Task: estimate the LC-ωPBE result for C3H3BrN2S3 [P21/m].
Answer: calculated direct band gap 7.335 eV

Task: estimate the r2SCAN result for Pd6InGe [Fmmm].
Answer: average volume per atom 15.5 Å3/atom

Task: estimate the r2SCAN result for RhNi3Cu4 [I4/mmm] (under an applied pressure of 15 GPa).
Answer: average volume per atom 10.7 Å3/atom

Task: estimate the r2SCAN result for Ni5CuGa4 [P4/mmm].
Answer: average volume per atom 11.7 Å3/atom

Q: What does HSE06 give for ordered Ba0.75Sr0.25Mg [P4/mmm]?
A: The near-Fermi-level density of states (DOS, window half-width ≈ 0.2 eV) is 0.661 states/eV per atom.

Task: estimate the r2SCAN result for Hf3Al [Pm-3n] (in the unit cell of Nb3Al).
Answer: Poisson's ratio (Hill) 0.315, polycrystalline longitudinal elastic wave velocity vl 4.718 km s⁻¹, transverse elastic wave velocity in the polycrystal 2.454 km s⁻¹ and Debye temperature ΘD from the average sound velocity 315.4 K

Q: What does rev-vdW-DF2 give for Bi2Te3 [C2/m] (at 2 GPa)?
A: The calculated electronic band gap is 0.00 eV.
Experimentally, Bi2Te3 (R-3m) at ambient pressure has a band gap of 0.15 eV (0 K).

Q: What does rev-vdW-DF2 give for tetragonal CHN [I4mm] (under an applied pressure of 2 GPa) (remark: doubtful)?
A: The directionally averaged hole effective mass (harmonic mean) is 2.192 m0.

Q: What does GAM give for CeCo3B2 [P6/mmm] (ε_biax = +3% in the (0001) plane)?
A: The near-Fermi-level density of states (DOS, window half-width ≈ 0.2 eV) is 0.889 states/eV per atom, the strain energy is 17.26 meV per atom and the average in-plane normal stress (+ tensile, − compressive) is 8.230 GPa.

Task: estimate the r2SCAN+rVV10 result for NbWMoSe6 [P3m1].
Answer: formation enthalpy -0.77 eV/atom

Q: What does HSE03 give for RaSrCaFeS6 [F-43m] (ferromagnetically ordered)?
A: The magnetic moment is 0.33 Bohr magnetons per atom.

Task: estimate the PET-OMAD-S (machine-learned potential) result for K4LiCuAsSb [Cm].
Answer: average volume per atom 30.5 Å3/atom

Q: What does RPA@r2SCAN give for NaPbSb [P63mc]?
A: The formation enthalpy is -0.27 eV/atom.

Task: estimate the PET-MAD-S 1.6 (machine-learned potential) result for Y4Ag3Cd [P4/mmm].
Answer: C44 34.96 GPa, Poisson's ratio (Hill) 0.307, polycrystalline longitudinal elastic wave velocity vl 3.914 km s⁻¹, transverse elastic wave velocity in the polycrystal 2.067 km s⁻¹ and Debye temperature ΘD from the average sound velocity 237.0 K

Q: What does HSE06+BSE give for C2H8FN4O4P [Cc] (-1% uniaxial strain along [001])?
A: The electron–hole binding energy of the lowest direct excitonic state is 3.015 eV, the lowest dipole-allowed exciton energy is 4.806 eV and the n(589 nm) with excitonic effects is 1.696.

Q: What does r2SCAN give for ordered Ga0.25Al0.75P [Amm2]?
A: The calculated direct band gap is 1.919 eV.

Task: estimate the HSE06 result for sodium bromide [P63/mmc] (under an applied pressure of 3 GPa).
Answer: calculated direct band gap 5.312 eV
When NaBr (NaCl structure, Fm-3m) at ambient pressure is measured, the band gap is 7.5 eV (approximate value).

Q: What does rev-vdW-DF2 give for MgZr4N5 [Immm] (remark: doubtful: it includes the strain energy of another functional's geometry)?
A: The formation enthalpy is -1.83 eV/atom.

Q: What does PET-OMat-S (machine-learned potential) give for PdAu6Al [I4/mmm]?
A: The compression modulus is 133 GPa.

Q: What does PBEsol give for Y3Co7Ir2 [R-3m]?
A: The near-Fermi-level density of states (DOS, window half-width ≈ 0.4 eV) is 1.430 states/eV per atom, the degree of spin polarisation around EF is -32.84 % and the largest local magnetic moment (spin contribution) is 1.220 μ_B.

Task: estimate the PBEsol result for ZnV2O6 [C2] (-3% uniaxial strain along [100]) (remark: doubtful).
Answer: c-axis lattice parameter 6.764 Å

Task: estimate the optB86b-vdW+SOC result for SrFe2S6 [P-31m].
Answer: near-Fermi-level density of states (DOS, window half-width ≈ 0.2 eV) 0.458 states/eV per atom

Task: estimate the LDA result for Sn5S7 [P-3m1].
Answer: average volume per atom 22.0 Å3/atom

Task: estimate the r2SCAN result for Cr3Cu [P63/mmc] (remark: doubtful: it includes the strain energy of another functional's geometry).
Answer: formation enthalpy 0.53 eV/atom

Task: estimate the r2SCAN result for B6P3AsSb2 [P3m1].
Answer: average volume per atom 14.1 Å3/atom

Task: estimate the LDA result for Mn4SnC2As [P-6m2] (in the unit cell of Mn4GeC2As).
Answer: near-Fermi-level density of states (DOS, window half-width ≈ 0.2 eV) 0.791 states/eV per atom, degree of spin polarisation around EF 0.30 % and largest local magnetic moment (spin contribution) 1.437 μ_B

Q: What does r2SCAN+D3(BJ) give for Sc2BiSbS6 [Cm]?
A: The directionally averaged hole effective mass (harmonic mean) is 0.873 m0.

Q: What does r2SCAN give for LaLu2TaO7 [Cmcm] (remark: doubtful)?
A: The electron effective mass m* is 1.14 m0.

Task: estimate the HSE06 result for silicon carbide [P3m1] (uniaxial strain ε = -2% along [1-100]).
Answer: average transverse strain 0.303 %

Task: estimate the r2SCAN+rVV10 result for TiSe5 [Cmcm].
Answer: formation enthalpy -0.65 eV/atom

Q: What does GW (G₀W₀@PBE) give for BaZr4O9 [Pmmn] (in the unit cell of BaTi4O9)?
A: The calculated electronic band gap is 4.35 eV.

Task: estimate the r2SCAN result for SrCoAl2 [P21/m].
Answer: calculated electronic band gap 0.00 eV